C3NH5I, ultrathin sheet, lattice parameters set to C3NH5Br values
functional: HSE06 hybrid DFT
remark: doubtful: two programs disagree under PBEsol
average electron effective mass: 4.93 m0

YGeTaO6 in P312, biaxially strained by -3% in the (0001) plane, cell otherwise fixed
functional: DFT (PBEsol)
remark: doubtful
average electron effective mass: 0.70 m0

C6H5IN2 in P-1
functional: DFT-LDA
remark: doubtful
average electron effective mass: 5.67 m0

CsRbPdSi2 in P3m1
functional: vdW-DF-C09
average electron effective mass: 0.26 m0

C10H8I2N2Pt in C2/c, at 2 gigapascals
functional: HSE03
remark: doubtful
average electron effective mass: 2.40 m0

C6H16B2Cl4N2 in P-1, (001) in-plane biaxial strain of +4.5%
functional: r2SCAN+D3(BJ)
average electron effective mass: 1.13 m0

Sn2HfGe3Se12 in P1
functional: r2SCAN meta-GGA
average electron effective mass: 1.73 m0

C10H4P2S2 in P21/c
functional: r2SCAN+D3(BJ)
average electron effective mass: 1.12 m0

Ruddlesden-Popper Ba2SnO4 in I4/mmm, +2% uniaxial strain along [110]
functional: TASK
average electron effective mass: 0.45 m0

neon in Fm-3m
functional: r2SCAN+D3(BJ)
average electron effective mass: 0.76 m0
measured: Ne (solid, Fm-3m): electron mass 0.5 m_e (from Wannier series of methyl iodide impurity, impurity absorption spectra)

beta-trilithium nitride in P6_3/mmc, under +4.5% shear between [11-20] and [1-100]
functional: BLYP
average electron effective mass: 0.39 m0

B-ditantalum pentoxide
functional: DFT (PBEsol)
average electron effective mass: 1.80 m0